Computed values

Task: estimate the r2SCAN result for the (110) surface plane of ordered Ta$_{0.5}$Nb$_{0.5}$N in #6.
Answer: surface energy σ 2.60 J m-2

Q: What does r2SCAN give for the (151) surface plane of C4 Cr5 N1 in #38 (NM calculation)?
A: The surface energy σ is 3.59 J m-2.

Task: estimate the r2SCAN+rVV10 result for the (11-20) surface plane of As1 Mg2 Sc1 Se2 in #156.
Answer: surface energy σ 1.09 J m-2

Task: estimate the LDA result for the (11-21) surface plane of Th-Ir-Sn compound ThIrSn in #189.
Answer: surface energy σ 1.39 J m-2

Q: What does r2SCAN give for the (13-3) surface plane of CdBe$_5$Se$_6$ (cadmium beryllium selenide) in #8?
A: The surface energy σ is 0.45 J m-2.

Q: What does r2SCAN+rVV10 give for the (01-18) surface plane of ordered ZnSe$_{0.5}$S$_{0.5}$ in #160?
A: The surface energy σ is 0.60 J m-2.

Task: estimate the r2SCAN result for the (100) surface of MgIn in Fd-3m.
Answer: surface energy σ 0.67 J m-2

Task: estimate the r2SCAN result for the (100) surface plane of Pd-Cu-In compound Pd$_5$Cu$_2$In$_2$ in #136.
Answer: surface energy σ 1.50 J m-2

Task: estimate the r2SCAN result for the (100) surface of NiPd3O8 in P4332 (no spin).
Answer: surface energy σ 1.44 J m-2

Task: estimate the r2SCAN result for the (301) surface plane of chalcopyrite CaGeN$_2$.
Answer: surface energy σ 1.66 J m-2

Q: What does r2SCAN give for the (110) surface plane of HgAl$_2$SnAs$_4$ (mercury aluminum tin arsenide) in #121?
A: The surface energy σ is 0.64 J m-2.

Task: estimate the r2SCAN result for the (11-20) surface plane of La1 Pb2 S1 Se4 Sn1 Tl1 in #160.
Answer: surface energy σ 0.46 J m-2